DFT results

CoNi3Cu2Sn2 [Fmmm, orthorhombic], at p = 6 GPa
functional: SCAN+rVV10
DOS within ~0.2 eV of EF: 0.401 states/eV per atom

Ti2InC MAX phase, ε_biax = +1.2% in the (10-10) plane
functional: hybrid DFT (HSE06)
DOS within ~0.2 eV of EF: 0.227 states/eV per atom

MgLaNi2P2 [P-3m1], -0.5% biaxial strain in the (11-20) plane
functional: DFT (r2SCAN)
DOS within ~0.2 eV of EF: 0.470 states/eV per atom
elastic strain energy: 0.514 meV/atom
average in-plane stress (tensile positive): -1.048 GPa

Mg3Ir2Cu [Cmmm, orthorhombic]
functional: hybrid DFT (HSE06)
DOS within ~0.2 eV of EF: 0.176 states/eV per atom
modulus of rigidity (Hill average): 66.30 GPa
E_VRH: 169.0 GPa
Hill-averaged Poisson ratio: 0.274
polycrystalline longitudinal sound velocity: 4.682 km/s
shear sound speed (polycrystalline): 2.611 km/s

PtRh3 [P4/mmm, tetragonal], at the lattice parameters of PtAu3
functional: DFT (PBEsol)
DOS within ~0.2 eV of EF: 1.873 states/eV per atom
avg. Fermi velocity vF: 3.149 10⁵ m/s
polarization-averaged intraband plasma energy: 6.768 eV
Drude plasma frequency for light polarized in the basal plane: 7.042 eV
unscreened plasma frequency along c: 6.183 eV
direction-averaged resistivity scaling figure of merit (ρ0λ): 4.673 10⁻¹⁶ Ω m²

ZrWSe2Te2 [P2/m, monoclinic]
functional: revTPSS
DOS within ~0.2 eV of EF: 0.566 states/eV per atom

BaScCu2Ge2 [P-3m1]
functional: MS2
DOS within ~0.2 eV of EF: 0.412 states/eV per atom

MgHfAg4 [Cmmm, orthorhombic], at p = 3 GPa
functional: OFR2
DOS within ~0.2 eV of EF: 0.386 states/eV per atom

ZrNbMn2 [P4/mmm]
functional: DFT (r2SCAN)
DOS within ~0.2 eV of EF: 0.617 states/eV per atom
avg. Fermi velocity vF: 4.550 10⁵ m/s
spin polarization around the Fermi energy: -52.31 %
max. atomic spin moment ms: 0.645 μB

TaGe2 [P6222, hexagonal], at p = 20 GPa
functional: DFT (PBEsol)
DOS within ~0.2 eV of EF: 0.357 states/eV per atom

Ti2VSi2 [P4/mbm, tetragonal], [110] axis strained uniaxially by -1%
functional: HISS
DOS within ~0.2 eV of EF: 0.298 states/eV per atom
elastic strain energy: 1.255 meV/atom
stress along the uniaxial loading direction (positive for tension): -3.041 GPa

Pt5AlSi [P4/mmm, tetragonal]
functional: MS-PBEl
DOS within ~0.2 eV of EF: 0.438 states/eV per atom

ScTi2InC [P4/mmm, tetragonal]
functional: SOGGA
DOS within ~0.2 eV of EF: 0.641 states/eV per atom
modulus of rigidity (Hill average): 103.9 GPa
E_VRH: 249.9 GPa
elastic constant C11: 309.0 GPa
elastic constant C12: 75.83 GPa
elastic constant C13: 49.96 GPa

ordered W0.5Mo0.5Si0.5Ge1.5 [Cm, monoclinic], [100] axis strained uniaxially by +1%
functional: hybrid DFT (HSE06)
DOS within ~0.2 eV of EF: 0.083 states/eV per atom
elastic strain energy: 1.885 meV/atom
stress along the uniaxial loading direction (positive for tension): 4.130 GPa

VIrNi [P63/mmc, hexagonal]
functional: DFT (r2SCAN)
DOS within ~0.2 eV of EF: 0.950 states/eV per atom

TaV2Mn [Immm, orthorhombic]
functional: DFT (r2SCAN)
DOS within ~0.2 eV of EF: 0.652 states/eV per atom
avg. Fermi velocity vF: 4.280 10⁵ m/s

Sc3Pd2Au [P4/mmm, tetragonal]
functional: DFT (LDA)
DOS within ~0.2 eV of EF: 0.743 states/eV per atom

ZrV2CuN [P4/mmm, tetragonal]
functional: mBEEF
DOS within ~0.2 eV of EF: 0.607 states/eV per atom

Pt2Mo-type MoNi2 [Immm, orthorhombic], ε_biax = -4.5% in the (001) plane
functional: DFT (PBEsol)
DOS within ~0.2 eV of EF: 0.642 states/eV per atom
avg. Fermi velocity vF: 4.081 10⁵ m/s
elastic strain energy: 72.65 meV/atom
average in-plane stress (tensile positive): -21.67 GPa

ScAg5Si [P4/mmm, tetragonal], at the lattice parameters of ScPt5Si
functional: PBEsol+SOC
DOS within ~0.2 eV of EF: 0.561 states/eV per atom

La3In2Ga [P-3m1, trigonal], +1.5% strain along [11-20], no Poisson relaxation
functional: DFT (PBEsol)
DOS within ~0.2 eV of EF: 0.630 states/eV per atom
elastic strain energy: 1.922 meV/atom
stress along the uniaxial loading direction (positive for tension): 1.388 GPa

Sc4C2SbTe [P-6m2]
functional: DFT (LDA)
DOS within ~0.2 eV of EF: 0.324 states/eV per atom

SrNiAlGe2 [I4mm, tetragonal]
functional: AM05
DOS within ~0.2 eV of EF: 0.327 states/eV per atom

ZrTa2MoSi2 [Cm, monoclinic]
functional: DFT (LDA)
DOS within ~0.2 eV of EF: 0.627 states/eV per atom